Simulation summary

compound & system & method & remark & D_0 [eV] \\
\hline
unimolecular gas-phase decomposition of Rh(C2H4)2 to Rh(C2H4) + C2H4 & - & ωB97M-V//ωB97X-D3(BJ) & not checked against measurements & 1.37 \\
gas-phase dissociation SnMe3(NEt2) → SnMe2(NEt2) + CH3 & - & PBE0-D3(BJ)//ωB97X-D3(BJ) & not checked against measurements & 2.71 \\
reaction CF2I(g) → CF2(g) + I(g) & - & ωB97M-V//ωB97X-D3(BJ) & not checked against measurements & 0.63 \\
gas-phase dissociation tBu-amd → (CH3)3CNCNC(CH3)3 + CH3 & parent molecule: the neutral radical of the N,N'-di-tert-butylacetamidinato ligand & ωB97M-V//ωB97X-D3(BJ) & not checked against measurements & 0.65 \\
reaction Ir(O)H(g) → IrO(g) + H(g) & - & B2GP-PLYP-D3(BJ)//ωB97X-D3(BJ) & not checked against measurements; a ground state's spin is unsure & 3.00 \\
gas-phase dissociation NHtBu → (CH3)2CNH + CH3 & parent molecule: tert-butylaminyl radical & B2GP-PLYP-D3(BJ)//ωB97X-D3(BJ) & not checked against measurements & 0.52 \\
the gas-phase dissociation AlH2(nBu) → AlH2 + nBu & - & PBE0-D3(BJ)//ωB97X-D3(BJ) & not checked against measurements & 3.18 \\
reaction PFBr2(g) → PBr2(g) + F(g) & - & PBE0-D3(BJ)//ωB97X-D3(BJ) & not checked against measurements & 4.71 \\